| compound | space group | functional | result |
|---|---|---|---|
| monoclinic Sr₄GeN₄ | C2/c, No. 15 | r2SCAN meta-GGA | r.m.s. amplitude of vibration of nitrogen parallel to the a axis at 298 K 0.101 angstrom; RMS atomic displacement (N, b axis, 298 K) 0.099 angstrom; root-mean-square displacement of nitrogen along the c axis at 298 K 0.096 angstrom |
| Bi(SeO3)Cl | P212121 | r2SCAN meta-GGA | r.m.s. amplitude of vibration of chlorine parallel to the a axis at 298 K 0.131 angstrom; RMS atomic displacement (Cl, b axis, 298 K) 0.114 angstrom; root-mean-square displacement of chlorine along the c axis at 298 K 0.160 angstrom; r.m.s. amplitude of vibration of oxygen parallel to the a axis at 298 K 0.143 angstrom; RMS atomic displacement (O, b axis, 298 K) 0.118 angstrom; root-mean-square displacement of oxygen along the c axis at 298 K 0.132 angstrom |
| CrB-type NbB | Cmcm | r2SCAN meta-GGA | r.m.s. amplitude of vibration of niobium parallel to the a axis at 298 K 0.045 angstrom; RMS atomic displacement (Nb, b axis, 298 K) 0.044 angstrom; root-mean-square displacement of niobium along the c axis at 298 K 0.042 angstrom; r.m.s. amplitude of vibration of boron parallel to the a axis at 298 K 0.060 angstrom; RMS atomic displacement (B, b axis, 298 K) 0.064 angstrom; root-mean-square displacement of boron along the c axis at 298 K 0.060 angstrom |
| green phase CuDy₂BaO₅ | - | r2SCAN meta-GGA | r.m.s. amplitude of vibration of copper parallel to the a axis at 298 K 0.068 angstrom; RMS atomic displacement (Cu, b axis, 298 K) 0.063 angstrom; root-mean-square displacement of copper along the c axis at 298 K 0.070 angstrom; r.m.s. amplitude of vibration of oxygen parallel to the a axis at 298 K 0.080 angstrom; RMS atomic displacement (O, b axis, 298 K) 0.081 angstrom; root-mean-square displacement of oxygen along the c axis at 298 K 0.084 angstrom |
| orthorhombic V₂SiO₅ | Fddd, No. 70 | r²SCAN+U | r.m.s. amplitude of vibration of oxygen parallel to the a axis at 298 K 0.075 angstrom; RMS atomic displacement (O, b axis, 298 K) 0.081 angstrom; root-mean-square displacement of oxygen along the c axis at 298 K 0.095 angstrom |
| monoclinic Pt₄BaAs₆ | C2/c, No. 15 | r2SCAN meta-GGA | r.m.s. amplitude of vibration of arsenic parallel to the a axis at 298 K 0.066 angstrom; RMS atomic displacement (As, b axis, 298 K) 0.065 angstrom; root-mean-square displacement of arsenic along the c axis at 298 K 0.065 angstrom |
| monoclinic MnNiLu₂O₆ | P2₁/c, No. 14 | r²SCAN+U | r.m.s. amplitude of vibration of manganese parallel to the a axis at 298 K 0.054 angstrom; RMS atomic displacement (Mn, b axis, 298 K) 0.052 angstrom; root-mean-square displacement of manganese along the c axis at 298 K 0.053 angstrom; r.m.s. amplitude of vibration of oxygen parallel to the a axis at 298 K 0.072 angstrom; RMS atomic displacement (O, b axis, 298 K) 0.070 angstrom; root-mean-square displacement of oxygen along the c axis at 298 K 0.074 angstrom |
| rhombohedral RhErSr₃O₆ | R-3c, No. 167 | r2SCAN meta-GGA | root-mean-square displacement of strontium along the c axis at 298 K 0.074 angstrom; r.m.s. amplitude of thermal vibration of Sr transverse to the c-axis at T = 298 K 0.074 angstrom; root-mean-square displacement of erbium along the c axis at 298 K 0.057 angstrom; r.m.s. amplitude of thermal vibration of Er transverse to the c-axis at T = 298 K 0.064 angstrom; root-mean-square displacement of rhodium along the c axis at 298 K 0.051 angstrom; r.m.s. amplitude of thermal vibration of Rh transverse to the c-axis at T = 298 K 0.057 angstrom |
| triclinic W₂CuLi₂O₈ | P-1, No. 2 | r2SCAN meta-GGA | r.m.s. amplitude of vibration of tungsten parallel to the a axis at 298 K 0.066 angstrom; RMS atomic displacement (W, b axis, 298 K) 0.064 angstrom; root-mean-square displacement of tungsten along the c axis at 298 K 0.069 angstrom; r.m.s. amplitude of vibration of oxygen parallel to the a axis at 298 K 0.085 angstrom; RMS atomic displacement (O, b axis, 298 K) 0.083 angstrom; root-mean-square displacement of oxygen along the c axis at 298 K 0.089 angstrom |
| hexagonal YPO4 | P6222 | r2SCAN meta-GGA | root-mean-square displacement of yttrium along the c axis at 298 K 0.071 angstrom; r.m.s. amplitude of thermal vibration of Y transverse to the c-axis at T = 298 K 0.073 angstrom; root-mean-square displacement of phosphorus along the c axis at 298 K 0.059 angstrom; r.m.s. amplitude of thermal vibration of P transverse to the c-axis at T = 298 K 0.079 angstrom; root-mean-square displacement of oxygen along the c axis at 298 K 0.084 angstrom; r.m.s. amplitude of thermal vibration of O transverse to the c-axis at T = 298 K 0.102 angstrom |
| fergusonite NbGdO₄ | - | r2SCAN meta-GGA | r.m.s. amplitude of vibration of oxygen parallel to the a axis at 298 K 0.087 angstrom; RMS atomic displacement (O, b axis, 298 K) 0.083 angstrom; root-mean-square displacement of oxygen along the c axis at 298 K 0.086 angstrom |
| monoclinic BaTe₂F₁₀ | C2/c, No. 15 | r²SCAN+rVV10 | r.m.s. amplitude of vibration of fluorine parallel to the a axis at 298 K 0.164 angstrom; RMS atomic displacement (F, b axis, 298 K) 0.142 angstrom; root-mean-square displacement of fluorine along the c axis at 298 K 0.164 angstrom |
| hexagonal Zn₅Sr | P6/mmm, No. 191 | r2SCAN meta-GGA | root-mean-square displacement of strontium along the c axis at 298 K 0.101 angstrom; r.m.s. amplitude of thermal vibration of Sr transverse to the c-axis at T = 298 K 0.094 angstrom; root-mean-square displacement of zinc along the c axis at 298 K 0.093 angstrom; r.m.s. amplitude of thermal vibration of Zn transverse to the c-axis at T = 298 K 0.115 angstrom |
| monoclinic MnCa₅Se₆ | C2/m, No. 12 | r²SCAN+rVV10 | r.m.s. amplitude of vibration of selenium parallel to the a axis at 298 K 0.092 angstrom; RMS atomic displacement (Se, b axis, 298 K) 0.091 angstrom; root-mean-square displacement of selenium along the c axis at 298 K 0.092 angstrom |
| tetragonal Fe₂Sr₂OSe₂F₂ | I4/mmm, No. 139 | r2SCAN meta-GGA | root-mean-square displacement of strontium along the c axis at 298 K 0.106 angstrom; r.m.s. amplitude of thermal vibration of Sr transverse to the c-axis at T = 298 K 0.086 angstrom; root-mean-square displacement of iron along the c axis at 298 K 0.116 angstrom; r.m.s. amplitude of thermal vibration of Fe transverse to the c-axis at T = 298 K 0.090 angstrom; root-mean-square displacement of oxygen along the c axis at 298 K 0.154 angstrom; r.m.s. amplitude of thermal vibration of O transverse to the c-axis at T = 298 K 0.080 angstrom |
| tetragonal GaIr₂Ta₂Sb | I-42d, No. 122 | r2SCAN meta-GGA | root-mean-square displacement of tantalum along the c axis at 298 K 0.054 angstrom; r.m.s. amplitude of thermal vibration of Ta transverse to the c-axis at T = 298 K 0.054 angstrom; root-mean-square displacement of iridium along the c axis at 298 K 0.055 angstrom; r.m.s. amplitude of thermal vibration of Ir transverse to the c-axis at T = 298 K 0.055 angstrom; root-mean-square displacement of gallium along the c axis at 298 K 0.067 angstrom; r.m.s. amplitude of thermal vibration of Ga transverse to the c-axis at T = 298 K 0.070 angstrom |